Calculated properties

Q: What does GGA-PBE give for ordered Mg$_{0.375}$Hg$_{0.625}$O in Pm?
A: The avg. NN distance at the Hg site (4 neighbors) is 2.295 Å.

Task: estimate the GGA-PBE result for Cd5Hg5S2Se8 in Cm.
Answer: avg. NN distance at the Hg site (4 neighbors) 2.689 Å